Simulation summary

crystal; symmetry; functional; result
tetragonal MgZrWO6; P42nm, No. 102; r²SCAN; "ab-plane effective electron mass 4.2 m_e; electron effective mass along c 1.1 m_e"
tetragonal La4YN5; I4, No. 79; r²SCAN; "ab-plane effective electron mass 0.21 m_e; electron effective mass along c 1.5 m_e"
RbLiSiH6; P312; r²SCAN; "ab-plane effective electron mass 0.55 m_e; electron effective mass along c 0.38 m_e"
orthorhombic CaMgF4; Cmc21, No. 36; r²SCAN; "electron effective mass along b 0.61 m_e; electron effective mass along c 0.68 m_e; a-axis electron effective mass 0.68 m_e"
tetragonal V9O21(PO4); I-4, No. 82; r²SCAN; electron effective mass along c 0.59 m_e
tetragonal Tl3V2F7; I4/mmm, No. 139; r2SCAN+U; "ab-plane effective electron mass 0.49 m_e; electron effective mass along c 4.0 m_e"
monoclinic AgNb3O8; P21/c, No. 14; r²SCAN; "electron mass 4° off the c-axis 3.8 m_e; effective mass of conduction electrons along a direction inclined 4° to the reciprocal lattice vector a* 5.3 m_e; electron effective mass along b 5.5 m_e"
SrCa3Cu2O6; Cm; r²SCAN; "electron effective mass along b 0.88 m_e; me* at 4° from a 3.8 m_e"
ν-dysprosium borate; -; r²SCAN; "electron mass 6° off the c-axis 1.9 m_e; electron effective mass at 4° from [1−10] 2.5 m_e; electron effective mass at 19° from [110] 3.4 m_e"
orthorhombic K2Li(SCN)3; Pna21, No. 33; r²SCAN; "a-axis electron effective mass 2.6 m_e; electron effective mass along c 3.5 m_e; electron effective mass along b 9.9 m_e"
orthorhombic C10H8CdCl2N2; Pban, No. 50; r2SCAN+rVV10; "electron effective mass along c 2.0 m_e; a-axis electron effective mass 26 m_e"
monoclinic CuCrZrS4; Cm, No. 8; r²SCAN; "electron effective mass along b 0.29 m_e; me* (22° from c*) 1.3 m_e; electron effective mass at 9° from [10−1] 12 m_e"
orthorhombic Cs4Zn2PbGe; Amm2, No. 38; r²SCAN; "electron effective mass along c 0.34 m_e; electron effective mass along b 0.36 m_e; a-axis electron effective mass 0.38 m_e"
monoclinic rubidium tetraperoxomolybdate(VI) (Rb2Mo(O2)4); P21/c, No. 14; r²SCAN; "a-axis electron effective mass 17 m_e; electron effective mass along b 26 m_e"
monoclinic Sm5As2O10Cl; C2/m, No. 12; r²SCAN; "me* (7° from c*) 0.79 m_e; me* at 7° from a 0.89 m_e; electron effective mass along b 0.98 m_e"
CoSBr; Pmmn; r2SCAN+rVV10; "electron effective mass along b 0.27 m_e; a-axis electron effective mass 3.1 m_e; electron effective mass along c 4.4 m_e"